DFT results

ωB97M-V/SMD//B3LYP-D4 run on the second transition state in the aqueous cleavage of the Ge-O bond of GeF3-OSi(OH)3 (a cluster model of a silicate of Ge) by HF2⁻, 3 further explicit waters, etchant at 1 mol/L, associative path; at this point: Ge-O forms finished: Wiberg bond index of the Ge–O bond to the leaving group = 0.71, IAO atomic charge at the Ge centre = 1.91 e, IAO atomic charge on the departing O atom = -0.98 e, Wiberg bond index (WBI) for the incipient Ge–O bond = 0.04
ωB97M-V/SMD//B3LYP-D4 run on third transition state in the aqueous cleavage of the Ge-O bond of Ge(OH)F2-OSiH3 (a cluster model of SiGe's oxide) by F⁻, 3 further explicit waters, etchant at 1 mol/L, associative path; at this point: Ge-F forms and H transfer finished: Wiberg bond index of the Ge–O bond to the leaving group = 0.61, IAO atomic charge at the Ge centre = 1.76 e, IAO atomic charge on the departing O atom = -1.02 e, Wiberg bond index (WBI) for the incipient Ge–F bond = 0.22
ωB97M-V/SMD//B3LYP-D4 run on 1st TS of Ge-O scission in GeO2 wet etching (etchant H3PO4, water solvent, cluster model Ge(OH)3-OGe(OH)3), no further explicit waters, etchant at 1 mol/L, associative path; at this point: Ge-O forms and H transfer finished: Wiberg bond index of the Ge–O bond to the leaving group = 0.55, IAO atomic charge at the Ge centre = 1.75 e, IAO atomic charge on the departing O atom = -0.82 e, Wiberg bond index (WBI) for the incipient Ge–O bond = 0.41
ωB97M-V/SMD//B3LYP-D4 run on aqueous-phase intermediate of Ge-O bond breaking in cluster Ge(OH)3-OGe(OH)3 (GeO2 model) by H2O, 1 further explicit water, in pure water, associative path; at this point: adduct finished: Wiberg bond index of the Ge–O bond to the leaving group = 0.69, IAO atomic charge at the Ge centre = 1.74 e, IAO atomic charge on the departing O atom = -0.94 e
ωB97M-V/SMD//B3LYP-D4 run on fourth transition state in the aqueous cleavage of the Ge-O bond of Ge(OH)3-OSiH3 (a cluster model of SiGe's oxide) by water, 6 further explicit waters, in pure water, associative path; at this point: Ge-O breaks finished: Wiberg bond index of the Ge–O bond to the leaving group = 0.19, IAO atomic charge at the Ge centre = 1.74 e, IAO atomic charge on the departing O atom = -0.87 e